Calculated properties

DFT (PBEsol) run on NbHfSrNaO6 (P42/mmc) finished: energy relative to the ordered F-43m structure = 5.813 meV atom⁻¹